Simulation summary

Formula & Space group & Functional & Remark & Highest-frequency Γ mode without LO–TO splitting [cm-1] \\
\hline
Ca(AsF6)2 & I-42d & DFT (r2SCAN) & without LO-TO splitting & 761 \\